DFT results

ωB97X-D3(BJ) gives gaseous WF5(NH2)⁺ (doublet, cation of: amidopentafluorotungsten) a ∠(F–W–N)_max of 180 deg.